Computed values

Q: What does TASK give for Cs2SrMnBr6 (Fm-3m)?
A: The net moment is 0.50 μB per atom.

Task: estimate the DFT-r2SCAN result for YInN₂ (I4₁/amd, #141).
Answer: elastic constant C13 127.2 GPa, elastic constant C33 315.2 GPa, elastic constant C44 121.2 GPa, Poisson's ratio (Hill average) 0.251, longitudinal speed of sound in a polycrystal 6.624 km/s and transverse speed of sound in a polycrystal 3.819 km/s

Q: What does DFT (LDA) give for Ni₄SnSiO₈ (F-43m, #216)?
A: The calculated band gap is 0.22 eV.

Task: estimate the PET-OMat-S+D3(BJ) (machine-learned potential) result for delafossite CuAlO₂ (R-3m, #166) (biaxially strained by +1% in the (10-10) plane).
Answer: energy relative to the unstrained cell 2.946 meV/atom and mean in-plane stress, positive in tension 4.615 GPa

Q: What does DFT-HSE06 give for V₃In (Cmmm, #65)?
A: The energy of formation is 0.13 eV per atom.

Q: What does PET-OMat-S+D3(BJ) (machine-learned potential) give for Ba₂MgS₂I₂ (I4/mmm, #139) (remark: without LO-TO splitting)?
A: The top optical phonon is 358 cm⁻¹.

Task: estimate the HSE12s result for MgCdZnS3 (R3m) (+1% uniaxial strain along [11-20]).
Answer: calculated smallest direct gap 2.949 eV

Task: estimate the LC-ωPBE result for RbLi₂Sb (R3m, #160).
Answer: calculated smallest direct gap 4.763 eV